Calculated properties

Crystal	Theory	Remark	Energy change on exchange with a surface atom [eV]
isolated Mo adatom on strained Cu(110) (in-plane ε_xx = ε_yy = −3%)	r²SCAN+rVV10	the adatom is metastable, as it's lower once it enters or rearranges the surface; the adatom is partly embedded, or the surface buckles under it	-0.209
lone Al ad-atom on Au(100)	r²SCAN+rVV10	-	0.100
individual W adatom on Pt(111) at +3% (tensile) in-plane biaxial strain	DFT (PBEsol)	the adatom is metastable, as it's lower once it enters or rearranges the surface	-1.746
a single Sn adatom on Mo(211)	r²SCAN+rVV10	the slab's magnetism may be an artefact	1.071
individual Ni adatom on Al(111) at +1.5% (tensile) in-plane biaxial strain	r²SCAN+rVV10	-	-1.210